r²SCAN gives trigonal Sn6MoTi11 (P-31m) a net magnetization of 0.00 μB/atom.
r2SCAN+D4 gives HAsO3 (C2/c) a net magnetization of 0.00 μB/atom.
r2SCAN+rVV10 gives triclinic WO2F2 (tungsten difluoride dioxide) (P-1) a net magnetization of 0.00 μB/atom.
HSE predicts that cubic Ca2PCl (Fd-3m) has a net magnetization of 0.00 μB/atom.
r²SCAN predicts that Ta3Co3GaSn2 (Imm2) (remark: the magnetic order is undecided) has a net magnetization of 0.00 μB/atom.
r²SCAN predicts that orthorhombic OsAsP (Pbca) has a net magnetization of 0.00 μB/atom.
r²SCAN predicts that orthorhombic RaSi (P212121) has a net magnetization of 0.00 μB/atom.
r2SCAN+D4 predicts that tetragonal Nb2Te (P4/nmm) has a net magnetization of 0.00 μB/atom.
r2SCAN+rVV10 predicts that monoclinic Ga3InS5 (C2) has a net magnetization of 0.00 μB/atom.
r²SCAN gives NiPt2Cu (R-3m) a net magnetization of 0.33 μB/atom.
GGA-PBEsol gives orthorhombic TiZr2Hf3C4N2 (Pmma) a net magnetization of 0.00 μB/atom.
r²SCAN gives hexagonal Zr4AsN3 (P63/mmc) a net magnetization of 0.00 μB/atom.
r2SCAN+rVV10 gives monoclinic Zr2KRb2I7 (C2/c) a net magnetization of 0.00 μB/atom.
r²SCAN gives tetragonal Pt20Co4BP3 (P4/mmm) (remark: the magnetic order is undecided) a net magnetization of 0.00 μB/atom.
HSE gives monoclinic GdTiNbO6 (gadolinium titanium niobate) (P21/c) (remark: the magnetic order is undecided) a net magnetization of 0.00 μB/atom.
r²SCAN predicts that hexagonal GaPd3 (P63/mmc) has a net magnetization of 0.00 μB/atom.